r2SCAN+rVV10 predicts that a C atom (bonded to O, and to Hf of the surface) of intact adsorbed CO on amorphous HfO<sub>2</sub> surface at a coverage of 6.7 F atoms per nm² (adsorbate coverage of 0.84 per nm²) (remark: one small patch, and a learned potential made the glass; the surface is metastable, as it has a lower form) has a bond length C-O of 1.12 Å, a bond length C-Hf (to the surface) of 2.54 Å and a height above the adsorbate-free surface's top heavy atom of -0.2 Å.
r²SCAN gives Al on Hf's site next to C on O's site in HfZrO4 in Pc (polar orthorhombic phase, Hf and Zr in alternate (001) planes, charge 0, at a 3-fold site of O, C1 symmetry) a bond length C-O (at the defect) of 1.487 Å, a mean distance from Al to 2 O neighbours (for the defect's Al) of 1.792 Å and a net spin moment of 1 μB.